First-principles data

Crystal, Space group, Functional, Formation energy per atom [eV/atom]
ZnZr₃N₄, "I4/mmm, No. 139", HSE06, -1.40
MgTiF6, Fm-3m, PET-MAD-S 1.6 (machine-learned potential), -3.79